First-principles data

At the r2SCAN meta-GGA level, an O atom (bonded to 1 In, 1 Ga and 1 Zn; 3.37 Å from the defect) at interstitial H (charge -1; as H on metal; nearest metals In at 1.8 Å, Ga at 2.7 Å, Zn at 2.8 Å, Ga at 3.1 Å and In at 3.3 Å) in amorphous InGaZnO4 of low density (4.75 g/cm³) (remark: such values missed their lab check; a learned potential made the glass; usually not the lowest form at this charge) shows a quadrupole coupling C_Q of ¹⁷O of 4.76 MHz and a field-gradient asymmetry η of 0.65.